First-principles data

orthorhombic Ga2AlAs3 (#44), under uniaxial strain of +2% in the [010] direction by GFN1-xTB (tight binding) -> energy difference ΔE with respect to the unstrained lattice 2.110 meV/atom, uniaxial stress (tension positive) 1.413 GPa
monoclinic SnSi3CGe3 (#8), biaxially strained by -1.5% in the (001) plane by PET-MAD-S 1.6 (machine-learned potential) -> energy difference ΔE with respect to the unstrained lattice 4.931 meV/atom, mean in-plane stress σ∥ (positive = tensile) -2.698 GPa
orthorhombic SiO2 (#46), +1.5% [001]/[100] shear strain by DFT-PBE -> energy difference ΔE with respect to the unstrained lattice 0.278 meV/atom, shearing stress 0.282 GPa
monoclinic FeTi2S4 (#12), (001) in-plane biaxial strain of +3%, no out-of-plane cell relaxation by DFT-PBEsol (remark: doubtful) -> energy difference ΔE with respect to the unstrained lattice 21.97 meV/atom
cubic In4PAs3 (#215), under uniaxial strain of +1.6% in the [111] direction by DFT-PBEsol -> energy difference ΔE with respect to the unstrained lattice 1.829 meV/atom, uniaxial stress (tension positive) 1.406 GPa
rhombohedral Na2TaNbO6 (#146), under uniaxial strain of +0.5% in the [0001] direction by DFT-PBE -> energy difference ΔE with respect to the unstrained lattice 0.124 meV/atom, uniaxial stress (tension positive) 0.835 GPa
monoclinic Sn4SSeTe2 (#6), biaxially strained by +1.6% in the (001) plane by MACE-MPA-0 (machine-learned potential) (remark: doubtful: it relaxed to a cell whose proportions differ from the given one's by over 8%) -> energy difference ΔE with respect to the unstrained lattice 1.333 meV/atom, mean in-plane stress σ∥ (positive = tensile) 0.424 GPa
trigonal Hg2Zn2S3Se (#156), (11-20) in-plane biaxial strain of +2.4%, no out-of-plane cell relaxation by DFT (LDA) -> energy difference ΔE with respect to the unstrained lattice 12.66 meV/atom, mean in-plane stress σ∥ (positive = tensile) 3.566 GPa
rhombohedral MoSeTe (#160), +4.5% [1-100]/[11-20] shear strain by PBE+D3(BJ) -> energy difference ΔE with respect to the unstrained lattice 8.393 meV/atom, shearing stress 2.722 GPa
MgCd5S3Te3 (Pm), +1.2% biaxial strain in the (001) plane by PET-OMat-S (machine-learned potential) -> energy difference ΔE with respect to the unstrained lattice 2.157 meV/atom, mean in-plane stress σ∥ (positive = tensile) 0.916 GPa
Ruddlesden-Popper Sr2SnO4 (#139), biaxially strained by +1% in the (100) plane by rigid-ion Morse (force field) -> energy difference ΔE with respect to the unstrained lattice 2.167 meV/atom, mean in-plane stress σ∥ (positive = tensile) 2.262 GPa
Fe2Co3Pt3 (P-4m2), +2.4% uniaxial strain along [001], other dimensions held by EAM (force field) -> energy difference ΔE with respect to the unstrained lattice 5.121 meV/atom, uniaxial stress (tension positive) 5.538 GPa